reaction Ir(EtCp)* → Ir(cyclo[C(CHCH3)CHCHCHCH])* + H* on Ir(211); optB88-vdW//rev-vdW-DF2 (remark: this method puts whole depositions too far uphill); reaction energy (each species adsorbed separately) -0.77 eV